Crystal	Space group	Case	Method	Formation energy [eV]
ZrRuAl	#63	neutral Ru vacancy defect (Vac(Ru)), pure-element reservoirs, 36-atom supercell	r2SCAN	2.4
BaSe₂O₅	#15	neutral O vacancy defect (Vac(O)) (site 3 of 3), pure-element reservoirs, 32-atom supercell	rVV10	2.5